Calculated properties

- crystalline W3Au deposited on a-Al2O3: r2SCAN with HSE06 band edges (remark: a learned potential made the glass; doubtful) p-type SBH 3.619 eV